Calculated properties

[PBEsol] RuAl (space group Pm-3m), atomic F_ads on the (110) face, surface: vicinal (5 4 -1) (no reconstruction), step-edge direction: [1-11], terrace width: 10.9 Å, coverage: 1 F per 10.3 Å of step (remark: the same calculation in r2SCAN+rVV10 missed its lab check): E_terrace − E_step (total energies at the most stable site of each kind, positive if the step is preferred) = 0.69 eV, shift in step-edge energy per unit length for terrace-to-step transfer of fluorine = -67 meV/Å, base-10 logarithm of the occupation of the most favourable step site relative to the most favourable terrace site (dilute Boltzmann approximation, 25 °C) = 11.7, base-10 logarithm of the occupation of the most favourable step site relative to the most favourable terrace site (dilute Boltzmann approximation, 200 °C) = 7.4, base-10 logarithm of the occupation of the most favourable step site relative to the most favourable terrace site (dilute Boltzmann approximation, 400 °C) = 5.2
[PBEsol] Ir (space group Fm-3m), Ag solute atom at the (111) surface, unreconstructed stepped (332) slab, type-B close-packed step edge with a triangular microfacet, terraces 12.5 Å across, 8.1 Å of step per Ag atom (remark: the same calculation in r2SCAN+rVV10 missed its lab check): E_terrace − E_step (total energies at the most stable site of each kind, positive if the step is preferred) = 0.54 eV, shift in step-edge energy per unit length for terrace-to-step transfer of silver = -66 meV/Å, base-10 logarithm of the occupation of the most favourable step site relative to the most favourable terrace site (dilute Boltzmann approximation, 25 °C) = 9.1, base-10 logarithm of the occupation of the most favourable step site relative to the most favourable terrace site (dilute Boltzmann approximation, 200 °C) = 5.8, base-10 logarithm of the occupation of the most favourable step site relative to the most favourable terrace site (dilute Boltzmann approximation, 400 °C) = 4.0
[r2SCAN+rVV10 on rescaled PBEsol geometries] Cu (space group Fm-3m), Sb solute atom at the (111) surface, stepped (557) without reconstruction, close-packed A step with fourfold microfacet, 12.4 Å terrace width, 7.6 Å of step per Sb (remark: this method missed its lab check): E_terrace − E_step (total energies at the most stable site of each kind, positive if the step is preferred) = 0.45 eV, shift in step-edge energy per unit length for terrace-to-step transfer of antimony = -59 meV/Å, base-10 logarithm of the occupation of the most favourable step site relative to the most favourable terrace site (dilute Boltzmann approximation, 25 °C) = 7.5, base-10 logarithm of the occupation of the most favourable step site relative to the most favourable terrace site (dilute Boltzmann approximation, 200 °C) = 4.7, base-10 logarithm of the occupation of the most favourable step site relative to the most favourable terrace site (dilute Boltzmann approximation, 400 °C) = 3.3